HfZrTiN₃ (P3m1) by LDA => electronic density of states near the Fermi level (within about 0.4 eV) 0.329 states/eV per atom
Cs₂SnPbI₆ (Pmn2₁) by PBE => mixing energy relative to CsPbI₃ and CsSnI₃ in the Pnma structure 0.097 meV per atom
TiCoNiSi₆ (I4mm), (100) surface, 3.7 Å film by PBE (remark: doubtful) => electronic density of states near the Fermi level (within about 0.2 eV) 0.351 states/eV per atom
ordered Mg₀.₅Zn₀.₅O (P3m1), (11-20) surface, 6.6 Å film by rigid-ion Morse (force field) => surface energy 1.27 J/m²
CoBi2SnO6 (R3), neutral Bi vacancy (site 2 of 2), 30-atom cell, from the pure elements by PBEsol => formation enthalpy 2.08 eV
Bi₃Se₄ (R-3m), sheet, 1 layer by PBE+D3(BJ) => work function Φ 4.51 eV
titanium dioxide(B) by revPBE (remark: doubtful: it includes the strain energy of another functional's geometry) => ΔHf -2.88 eV/atom; vs experiment: TiO2 (tetragonal (γ)): formation enthalpy -944 kJ/mol (298 K)
GeAsSe, point defect In_{Ge} (site 2 of 2) in a sheet, 1 in 8 by r²SCAN+D3(BJ) => maximum spin magnetic moment on a single atom 0.063 μB
indium bismuthide (P4/nmm), (100) surface, 14.9 Å film by PBE => electronic density of states near the Fermi level (within about 0.2 eV) 0.437 states/eV per atom
AgCuAs₂S₂ (Pmn2₁), (100) surface, 5.8 Å film by PBE => mean NN distance 2.271 Å, separation of the film's two opposite outermost atomic planes 4.345 Å, shortest interatomic distance 2.187 Å
BaSrZn₂O₂S₂ (Amm2), (010) surface, 3.9 Å film by r²SCAN => EA 2.09 eV
TiCo₂Be (Fm-3m), point defect W_{Ti}, 12.5% W by PBE => a-axis lattice constant 5.592 Å, average distance from the impurity site to the 8 nearest atoms 2.418 Å, ΔV/V (per-atom volumes) 0.511 %